Computed values

ZnInGaO4 in R3m, Gd on Ga's site, ordered model, neutral by DFT-HSE06 -> distance from Gd to O (the 3 nearest O) 2.12 Å, stretching force constant between Gd and O (the 3 nearest O) 11.6 eV/Å², distance from Gd to O (the 4th nearest O) 2.19 Å, stretching force constant between Gd and O (the 4th nearest O) 6.7 eV/Å², distance from Gd to O (the 5th nearest O) 2.21 Å, stretching force constant between Gd and O (the 5th nearest O) 6.5 eV/Å²